DFT results

Calculations on V2CoCuO7 [C2] with PBE+U yield an enthalpy of formation of -1.9 eV per atom.
Calculations on ZrAl2SrO6 [I-42m] with DFT-PBE yield an electron band mass of 1.20 m_e.
With DFT-PBEsol, we obtain for SnSi3CGe3 [Pm] a density of electronic states g(E) within roughly 0.2 eV on either side of the Fermi level of 0.171 states/eV per atom.
Calculations on NiZrF6 [Fm-3m] with PBE+U yield a net magnetic moment μ of 0.2 Bohr magnetons per atom.
Calculations on carborundum (SiC) [P3m1] with optB88-vdW yield a density of electronic states g(E) within roughly 0.2 eV on either side of the Fermi level of 0.166 states/eV per atom.
Calculations on Mg4SiGe [P4/mmm] with DFT-PBE yield a cell volume per atom of 22 Å3/atom.
With rigid-ion Morse (force field), we obtain for AlSc3O6 [Cm] (uniaxially strained by -0.8% along [010]) a cell volume per atom of 11 Å3/atom.
With vdW-DF-cx, we obtain for NbTaVC3 [P3m1] a density of electronic states g(E) within roughly 0.4 eV on either side of the Fermi level of 0.440 states/eV per atom.
Calculations on PtMnSc [Amm2] with DFT-PBE yield an enthalpy of formation of -0.6 eV per atom.
With DFT-PBEsol, we obtain for AlScN2 [R-3m] (remark: without LO-TO splitting) an ω_max(Γ) of 681 cm^-1.
With DFT-PBE, we obtain for InBSb2 [R3m] a density of electronic states g(E) within roughly 0.2 eV on either side of the Fermi level of 0.202 states/eV per atom.
With RPBE, we obtain for WNb2Ge6 [C222] a cell volume per atom of 17 Å3/atom.
With DFT-PBE, we obtain for tetragonal La2CoO4 [I4/mmm] (+2% uniaxial strain along [100], other dimensions held) a density of electronic states g(E) within roughly 0.2 eV on either side of the Fermi level of 0.448 states/eV per atom and a maximum spin magnetic moment on a single atom of 1.812 μB. When unstrained La2CoO4 (phase not stated) is measured, the ordered moment is 2.9 μB (single crystal, for Co, same in both magnetic phases, not corrected for zero-point reduction, neutron diffraction).
With PBE+D3(BJ), we obtain for zinc tin nitride (ZnSnN2) [P-6m2] a volumetric mass density of 5.916 g/cm³, a mean NN distance of 1.994 Å, a lattice parameter along the a axis of 3.454 Å, a c-axis length of 5.762 Å and a mean bond length between the Sn site and its 3 nearest neighbours of 1.994 Å.
With PET-MAD-S 1.6 (machine-learned potential), we obtain for KRbCd2O3 [R-3m] a cell volume per atom of 27 Å3/atom.
With PET-MAD-S 1.6+D3(BJ) (machine-learned potential), we obtain for P4SeS5 [Cm] (at 1 GPa) a cell volume per atom of 20 Å3/atom.